Calculated properties

Crystal  Symmetry  Theory  max. static d_eff (all polarizations parallel) [pm/V]  Static powder d_eff [pm/V]
Hg₂CdZnS₄  No. 121  r2SCAN, static, by perturbation theory  51.01  37.34
Cs₂AgNdBr₆  No. 225  the static χ⁽²⁾, static, by perturbation theory  0.00  0.00
Nb₂O₂(SO₄)₃  No. 33  r2SCAN, static, by perturbation theory  2.32  1.297
Aurivillius-phase strontium bismuth titanate  No. 36  r2SCAN, static, by perturbation theory  16.07  7.90
MgZn₂Se₃  No. 9  r2SCAN, static, by perturbation theory  16.82  11.74
AgInS2  Pna21  r2SCAN, static, by perturbation theory  13.23  6.00
RbAl(SeO4)2  P-3m1  the static χ⁽²⁾, static, by perturbation theory  0.00  0.00
KLaSi(CN2)4  P21212  r2SCAN, static, by perturbation theory  1.23  0.904
α-tetraphosphorus pentasulfide  -  r2SCAN, static, by perturbation theory  17.97  11.40
Tl4As2S5  Cm  r2SCAN, static, by perturbation theory  33.55  22.41
AgAl₃Sb₂Te₂  No. 115  r2SCAN, static, by perturbation theory  54.23  39.69
Mg₂InPN₄  No. 31  r2SCAN, static, by perturbation theory  3.36  2.268
K₄(C₄H₄O₆)₂·H₂O  No. 5  r2SCAN, static, by perturbation theory  0.23  0.17
Au₂O(SeO₃)₂  No. 32  r2SCAN, static, by perturbation theory  4.65  3.70
Ag₂In₂GeS₆  No. 9  r2SCAN, static, by perturbation theory  10.01  7.87
Bi2O2(TeO3)  Aem2  r2SCAN, static, by perturbation theory  6.26  3.83
Bi(HSeO₃)(SeO₃)  No. 9  r2SCAN, static, by perturbation theory  3.40  1.65
scandium metaphosphate  No. 9  r2SCAN, static, by perturbation theory  0.92  0.571
ErBiCl₆  No. 38  r2SCAN, static, by perturbation theory  2.74  1.54
CsZnI₃  No. 36  r2SCAN, static, by perturbation theory  7.92  3.23
Ge₄SiS₆  No. 9  r2SCAN, static, by perturbation theory  15.28  9.22
Ge₄SiSe₆  No. 9  r2SCAN, static, by perturbation theory  29.60  14.61
Cu2MoSe4  I-42m  r2SCAN, static, by perturbation theory  83.45  61.08
Sr₃Y₄O₉  No. 155  r2SCAN, static, by perturbation theory  1.18  0.814
RbLaSi(CN₂)₄  No. 82  r2SCAN, static, by perturbation theory  0.65  0.477
RbCaBrCl2  P4mm  r2SCAN, static, by perturbation theory  0.22  0.18